Computed values

K3ClBr2 (P3m1) (P3m1 site ordering, fraction of unlike pairs = 12%) was studied in PBEsol, where its energy per atom referenced to the P-6m2-ordered phase with 38% unlike pairs equals 0.693 meV atom⁻¹.